tetragonal WGeSi(100) surface (I4mm), 6.6 Å thick film by DFT-PBE -> nearest-neighbor distance averaged over all atoms 2.592 angstrom, film thickness (nucleus to nucleus) 5.219 angstrom, shortest interatomic distance 2.538 angstrom
rhombohedral Ni3S2(10-11) surface (R32), 4.1 Å thick film by DFT-PBE -> nearest-neighbor distance averaged over all atoms 2.214 angstrom, film thickness (nucleus to nucleus) 2.079 angstrom, shortest interatomic distance 2.202 angstrom
orthorhombic FeCo2Pt(110) surface (Pmmm), 8.4 Å thick film by DFT-PBEsol -> nearest-neighbor distance averaged over all atoms 2.456 angstrom, film thickness (nucleus to nucleus) 6.364 angstrom, shortest interatomic distance 2.389 angstrom
orthorhombic V3Mn(010) surface (Cmmm), 8.5 Å thick film by DFT-PBE (remark: doubtful) -> nearest-neighbor distance averaged over all atoms 2.449 angstrom, film thickness (nucleus to nucleus) 6.337 angstrom, shortest interatomic distance 2.412 angstrom